Computed values

low-density a-InGaZnO₄ (ρ = 5.53 g/cm³), O atom (bonded to 3 In; 2.90 Å from the defect) at interstitial H (charge -1; as H on metal; nearest metals In at 1.9 Å, In at 2.3 Å, Ga at 3.2 Å, In at 3.2 Å and In at 3.3 Å) by DFT-r2SCAN (remark: such values missed their lab check; a learned potential made the glass; usually not the lowest form at this charge) -> nuclear quadrupole coupling constant C_Q of ¹⁷O 5.33 MHz, EFG asymmetry parameter η 0.51